Simulation summary

DD-PBE0 on HSE06 geometries predicts that a defect pair of Li in an interstitial position and a Sn substitutional on Si in low quartz (SiO2) (charge 0, spin 1/2, about C1 symmetry, nucleus: O with 1 Si at 1.60 Å, 1 Li at 1.83 Å and 1 Sn at 2.11 Å, 2.11 Å from the atom with the most spin) (remark: the sign means little, as η is near 1) has a C_Q(¹⁷O) of 3.20 MHz.

HSE06 predicts that a vacancy on the O sublattice in rutile (TiO2) (charge 0, spin 1, about C1 symmetry, nucleus: O with 3 Ti at 1.88 to 1.98 Å, 8.35 Å from the atom with the most spin) has a ¹⁷O hyperfine coupling (A_xx + A_yy + A_zz)/3 of 3.40 MHz, an anisotropic ¹⁷O hyperfine coupling constant b (A∥ = a + 2b) of -1.64 MHz, a ∫(ρ↑ − ρ↓) dV over the atom's Voronoi cell of 0.017 electrons, a s-orbital spin population in the atom's PAW sphere of -0.001 electrons and an integrated p spin density inside the atomic PAW sphere of -0.009 electrons.